First-principles data

Within r2SCAN+rVV10, C<sub>18</sub>H<sub>48</sub>Si<sub>4</sub>Sn (space group R3, #146) is found to have a ratio of bulk to shear moduli (K/G) of 2.08, a longitudinal wave speed c<sub>L</sub> of 3.51 km s⁻¹, a shear sound velocity of 1.90 km s⁻¹, an average sound speed v<sub>avg</sub> of 2.12 km s⁻¹, a characteristic Debye temperature Θ of 301 K and a minimum phonon thermal conductivity of 0.93 W m-1 K-1.
TaNiAu intermetallic (space group Imm2, #44) was studied in r2SCAN meta-GGA, where its elastic tensor component C<sub>11</sub> equals 244 GPa, its elastic tensor component C<sub>12</sub> equals 225 GPa, its elastic tensor component C<sub>13</sub> equals 162 GPa, its elastic tensor component C<sub>22</sub> equals 254 GPa, its elastic tensor component C<sub>23</sub> equals 191 GPa and its elastic tensor component C<sub>33</sub> equals 331 GPa.
LaMg<sub>4</sub>Al<sub>2</sub> intermetallic (space group Cmmm, #65) was studied in r2SCAN meta-GGA, where its atomic volume equals 23.8 A^3/atom.
Within r2SCAN meta-GGA, Sc<sub>8</sub>CoZn<sub>3</sub> intermetallic (space group P6<sub>3</sub>mc, #186) is found to have an enthalpy of formation of -0.26 eV atom⁻¹.
Within r2SCAN meta-GGA, SrRuSi2 (space group P21/m) is found to have a mean imaginary dielectric constant ε₂ due to interband transitions at wavelengths of 800 to 2500 nm of 19.
SrNiSi2 (space group Cmcm) was studied in r2SCAN meta-GGA (remark: metallic, and in good metals electrons carry most of the heat), where its ratio of bulk to shear moduli (K/G) equals 1.60, its longitudinal wave speed c<sub>L</sub> equals 5.98 km s⁻¹, its shear sound velocity equals 3.49 km s⁻¹, its average sound speed v<sub>avg</sub> equals 3.87 km s⁻¹, its characteristic Debye temperature Θ equals 438 K and its minimum phonon thermal conductivity equals 1.0 W m-1 K-1.
Within r2SCAN meta-GGA, HfCuZnSn intermetallic (space group Pmmm, #47) is found to have a zz component of the Sn electric-field-gradient tensor in its principal axis system of 19.9 ×10²¹ V/m² and an electric field gradient asymmetry η at the tin nucleus of 0.19.
La<sub>11</sub>Ru<sub>12</sub>C<sub>18</sub> (lanthanum ruthenium carbide) (space group I-43m, #217) was studied in r2SCAN meta-GGA, where its elastic tensor component C<sub>11</sub> equals 228 GPa, its elastic tensor component C<sub>12</sub> equals 106 GPa and its elastic tensor component C<sub>44</sub> equals 64.0 GPa.
Within r2SCAN meta-GGA, Sr3Pd2Ag7 (space group R-3m) is found to have an atomic volume of 21.9 A^3/atom.
Within r2SCAN meta-GGA, Mg<sub>6</sub>IrCu<sub>5</sub> intermetallic (space group Cmmm, #65) is found to have an enthalpy of formation of -0.12 eV atom⁻¹.
Within r2SCAN meta-GGA, Ni<sub>3</sub>PtN (nickel platinum nitride) (space group Pm-3m, #221) is found to have a Ni-site μ<sub>spin</sub> magnitude (incl. SOC) of 0.37 μB, a Pt-site μ<sub>spin</sub> magnitude (incl. SOC) of 0.25 μB and a net spin moment with SOC of 1.36 μB per formula unit.
C₁₂H₁₂BrIO₂ (space group P1̄) was studied in r2SCAN with spin–orbit coupling, where its magnitude of the valence-band spin splitting equals 0.00 meV, its coefficient α of the SOC-induced valence-band spin splitting equals 0.00 eV Å, its conduction band spin-splitting energy equals 0.00 meV and its linear spin-splitting coefficient of the conduction band equals 0.00 eV Å.